Computed values

Boltzmann equation in PET-OMat (on a structure that the potential relaxed and DFT didn't) run on AcI3 (P63/m), temperature: 300 finished: free path beyond which half of the heat is carried at 300 K by the Boltzmann equation in a learned potential = 8.2 nm